Calculated properties

SiI4(ads) on TaSi2(10-12) with Si termination; rev-vdW-DF2 (remark: some starts fell apart, so it may be short-lived); d_min(I–Ta), adsorbate I to surface Ta: 3.01 Å; d_min(I–Si), adsorbate I to surface Si: 3.09 Å; longest I-Si bond length in the adsorbate: 2.59 Å
HI adsorbed on N-terminated ε-TaN(10-11); rev-vdW-DF2 (remark: some starts fell apart, so it may be short-lived); d_min(I–Ta), adsorbate I to surface Ta: 2.81 Å; I-H bond length of the adsorbed species: 1.76 Å